| compound | space group | system | theory | first optically allowed excitonic transition energy (using the HSE06 bandgap) [eV] |
|---|---|---|---|---|
| Sr23Hf4SnO32 | Cmmm, orthorhombic | gap: HSE06 | the Bethe-Salpeter equation (on r²SCAN's bands, from HSE06's gap) | 2.74 |
| TiV2O7 | Pa-3, cubic | gap: HSE06 | the Bethe-Salpeter equation (on r²SCAN's bands, from HSE06's gap) | 3.13 |
| SnXe7I8F56 | C2/m, monoclinic | gap: HSE06 | the Bethe-Salpeter equation (on r²SCAN's bands, from HSE06's gap) | 3.41 |
| In2TiO5 | Pnma, orthorhombic | gap: HSE06 | the Bethe-Salpeter equation (on r²SCAN's bands, from HSE06's gap) | 3.74 |
| Cs2SiS3 | C2/m, monoclinic | gap: HSE06 | the Bethe-Salpeter equation (on r²SCAN's bands, from HSE06's gap) | 3.62 |
| LuBi3O6 | R-3, rhombohedral | gap: HSE06 | the Bethe-Salpeter equation (on r²SCAN's bands, from HSE06's gap) | 3.20 |
| K4Bi2O5 | P-1, triclinic | gap: HSE06 | the Bethe-Salpeter equation (on r²SCAN's bands, from HSE06's gap) | 2.69 |
| SrBi2O6 | P-31m, trigonal | gap: HSE06 | the Bethe-Salpeter equation (on r²SCAN's bands, from HSE06's gap) | 2.46 |
| Ca3Ta2O8 | I41/a, tetragonal | gap: HSE06 | the Bethe-Salpeter equation (on r²SCAN's bands, from HSE06's gap) | 4.83 |
| Al4CO4 | Cmc21, orthorhombic | gap: HSE06 | the Bethe-Salpeter equation (on r²SCAN's bands, from HSE06's gap) | 4.71 |
| wurtzite-derived MgGeN2 | - | gap: HSE06 | the Bethe-Salpeter equation (on r²SCAN's bands, from HSE06's gap) | 4.02 |
| Ruddlesden-Popper Ba2SnO4 | I4/mmm, tetragonal | gap: HSE06 | the Bethe-Salpeter equation (on r²SCAN's bands, from HSE06's gap) | 4.46 |
| high-temperature hexagonal BaAl2O4 | - | gap: HSE06 | the Bethe-Salpeter equation (on r²SCAN's bands, from HSE06's gap) | 5.67 |
| Sr3Ga2O6 | P21, monoclinic | gap: HSE06 | the Bethe-Salpeter equation (on r²SCAN's bands, from HSE06's gap) | 4.24 |